WC predicts that In3Al2P3As2 in R3m has an average electron effective mass of 0.06 mₑ.

PBE0@PBE predicts that a sheet of SnGeBi4Te8 in C2/m (1 layer) has a VBM depth below vacuum of 5.45 eV.

PET-OMAD-S (machine-learned potential) predicts that ordered Ta₀.₅Nb₀.₅N in Pmc2₁, orthorhombic (remark: without LO-TO splitting) has a highest Γ-point phonon frequency of 618 cm⁻¹.

HSE06@PBE gives the (111) surface of Tl₂SnCl₆ (thallium hexachlorostannate) in Fm-3m, cubic (d_slab = 11.9 Å) a calculated band gap Eg of 3.81 eV.

r2SCAN+rVV10 gives In₄AsN₃ in P-43m, cubic a bulk modulus of 110 GPa.

PBEsol predicts that the neutral Cu vacancy (VCu) in magnesium copper oxide (Mg₃CuO₄) in Pm-3m, cubic (32-atom supercell, referenced to the pure elements) has a formation energy of 0.57 eV.

r2SCAN predicts that As-site Si (SiAs) in strontium copper arsenide (SrCu₄As₂) in R-3m, rhombohedral (12.5% Si substitution) has an electronic density of states near the Fermi level (within about 0.4 eV) of 0.225 states/eV per atom.

PBE gives a film, in (001) orientation, of LuN (lutetium(III) nitride) (thickness ≈ 10 Å, Ti substituted for the outermost Lu) an average nearest-neighbor distance of 2.088 Å, a distance between the outermost atomic planes of 6.763 Å and a minimum distance d_min from a substitution site to any atom in the rest of the slab of 1.963 Å.

PBE+D3(BJ) predicts that the (010) surface of Ga₃As₂Sb in Imm2, orthorhombic (d_slab = 6.3 Å) has a VBM depth below vacuum of 4.58 eV.

HSE06@PBE gives a 2D slab of ordered MoS₀.₅Te₁.₅ in Pmc2₁, orthorhombic (1L nanosheet) (remark: doubtful) an electron affinity (EA) of 3.18 eV.

PET-OMat-S (machine-learned potential) predicts that Ge2Se3S in C2 has a heat of formation of -0.27 eV/atom.

LDA gives ordered Sn₀.₂₅Si₀.₂₅Ge₀.₅ in R3m, rhombohedral (remark: doubtful) an electronic density of states near the Fermi level (within about 0.2 eV) of 0.056 states/eV per atom.

PBEsol predicts that a neutral As-on-Ag antisite in SrAgNiAs2 in I-4m2 (under +2% of biaxial strain in the (001) plane, 25-atom cell) has an electronic density of states near the Fermi level (within about 0.4 eV) of 0.432 states/eV per atom.

PBEsol predicts that Zr substituting for Nb in L12 NbCo3 in Pm-3m (1 in 8) has a substitution energy of 0.10 eV.

PBE gives the (001) surface of fcc indium metal (d_slab = 9.5 Å) an average nearest-neighbor distance of 3.364 Å, a z_max − z_min of the slab's atomic positions of 7.193 Å and a shortest interatomic contact of 3.341 Å.

r2SCAN gives the (110) surface of MoNiSi in F-43m (7.9 Å film) (remark: doubtful: it includes the strain energy of another functional's geometry) a surface energy σ of 2.00 J m⁻².

BLYP gives the (110) surface of MgLiBi intermetallic in F-43m, cubic (d_slab = 11.4 Å) a WF of 2.70 eV.

PBEsol predicts that the (10-10) surface of NiCu₂Al₃ intermetallic in P-3m1, trigonal (d_slab = 7.1 Å) has an average nearest-neighbor distance of 2.462 Å, a z_max − z_min of the slab's atomic positions of 5.688 Å and a shortest interatomic contact of 2.426 Å.

PBE predicts that the (10-10) surface of gallium scandium aluminum nitride (Ga₃ScAl₂N₆) in P31m, trigonal (d_slab = 14.6 Å) has a calculated band gap Eg of 2.21 eV.

PBE gives the (001) surface of tungsten molybdenum silicide (W₂MoSi₆) in C222, orthorhombic (d_slab = 19.9 Å) a WF of 4.24 eV.

vdW-DF-cx predicts that AlInGaPSb₂ in C222₁, orthorhombic has a volume of 27.7 Å³/atom.

PBE+D3(BJ) gives ordered In₀.₅Ga₀.₅Se in Pm, monoclinic a volume of 26.9 Å³/atom.

PBE gives InAlPAs in R3m, rhombohedral a calculated band gap Eg of 0.63 eV.

HSEsol gives Br substituting for I in CdI2-type MgI2 in P-3m1 (1 in 18) a calculated widest band gap in the vicinity of the Fermi level of 4.505 eV and a calculated energy of the lowest unoccupied state relative to the highest occupied state of 4.505 eV.